Computed values

orthorhombic CaCu2O3 (Pmmn), +1% biaxial (001) strain at constant perpendicular cell length by DFT-PBEsol -> D(E) averaged from about 0.4 eV below to about 0.4 eV above EF 0.288 states/eV per atom, elastic strain energy 1.838 meV atom⁻¹, ⟨σ∥⟩ (tension positive) 2.351 GPa
monoclinic Ba2Ag2ZrSe4S (Cm) by LAK -> theoretical electronic band gap 0.55 eV